Simulation summary

At the DFT-PBE level, CoNiGeSi (space group P21) (+3.6% uniaxial strain along [010]) shows a maximum first-shell bond length around cobalt of 2.908 Å and an average transverse strain of -1.125 %.

At the DFT-PBEsol level, Sc2GeSiO7 (space group Cm, no. 8) (-1.6% biaxial strain in the (001) plane) (remark: doubtful) shows an electron band mass of 2.45 m_0.